DFT results

Calculations on the (101) surface of Pd5InSi (P4/mmm) with r2SCAN yield an E$_{surf}$ of 1.52 J/m2.
Calculations on a (121)-oriented surface of perovskite CaHfO$_{3}$ with r2SCAN yield an E$_{surf}$ of 1.48 J/m2.
With r2SCAN, we obtain for a (0001)-oriented surface of RhRu (P$\bar{6}$m2) an E$_{surf}$ of 2.53 J/m2.
Calculations on the (001) surface of CsRu2As2 (I4/mmm) with r2SCAN yield an E$_{surf}$ of 0.34 J/m2.
Calculations on a (221)-oriented surface of BCuSSe (Cc) with r2SCAN yield an E$_{surf}$ of 0.41 J/m2.
With r2SCAN+rVV10, we obtain for a (111)-oriented surface of AgCs$_{2}$F$_{6}$Tl (Fm$\bar{3}$m) an E$_{surf}$ of 0.50 J/m2.
With r2SCAN, we obtain for a (110)-oriented surface of BaN$_{2}$ (C2/c) an E$_{surf}$ of 0.63 J/m2.
Calculations on a (201)-oriented surface of Co$_{2}$Fe$_{8}$Ga (C2/m) with r2SCAN yield an E$_{surf}$ of 2.37 J/m2.